With r²SCAN, we obtain for an O atom (bonded to 2 In, 1 Ga and 1 Zn; 2.74 Å from the defect) at an O vacancy (charge 0; the missing O was bonded to 1 In, 1 Ga and 1 Zn; nearest metals Ga at 1.5 Å, Zn at 1.8 Å, In at 1.8 Å, In at 3.4 Å and Zn at 3.4 Å) in a-InGaZnO4 cooled at a rate of 3 × 10¹² K/s (remark: not checked against measurements; a learned potential made the glass; with the core hole its sign may differ) an O 1s binding energy shift in the initial-state approximation, relative to the O mean in the pristine film of 0.28 eV and an initial-state ΔBE(O 1s) vs. the same atom without the defect of 0.21 eV. Calculations on a C atom (in C13H17HfO4; bonded to H, 2 C and Hf; C-C 1.41 to 1.42 Å, C-Hf 2.53 Å; one of 4 alike) of the adsorbed product of the step O-Hf(MeCp)2(OMe)* + O3 → O-Hf(MeCp)(OMe)(MeCpO3)* (earlier: Hf(MeCp)2Me(OMe) binds at O-H and loses Me as CH4) on OH-terminated α-cristobalite SiO2(101) bearing 4.9 single Si–OH groups per square nanometer (surface coverage 0.61 nm⁻²) with r²SCAN ΔSCF on r²SCAN+rVV10 geometries (remark: not checked against measurements; the product may have lower forms) yield a core-level C 1s binding-energy shift (relative to C bonded to H, 2 C and Hf in gaseous Hf(MeCp)2Me(OMe), 1.42, 1.42 and 2.50 Å from its heavy neighbours) of 0.54 eV, an initial-state part of the C 1s shift (relative to C bonded to H, 2 C and Hf in gaseous Hf(MeCp)2Me(OMe), 1.42, 1.42 and 2.50 Å from its heavy neighbours) of 1.04 eV and a final-state (screening) part of the C 1s shift (relative to C bonded to H, 2 C and Hf in gaseous Hf(MeCp)2Me(OMe), 1.42, 1.42 and 2.50 Å from its heavy neighbours) of -0.50 eV. With DD-PBE0 on HSE06 geometries, we obtain for Si on Hf's site in HfO2 (space group Pca21) (charge -1, spin 1/2, about C1 symmetry, nucleus: Si with 3 O at 1.68 to 1.71 Å, part of the defect and with the most spin) (remark: the electron may be partly the host's own; the isotropic part lacks core polarization) a ²⁹Si isotropic hyperfine coupling constant of -1769 MHz and an axial spin-dipolar term b of the ²⁹Si A-tensor (A∥ = a_iso + 2b) of -57.6 MHz.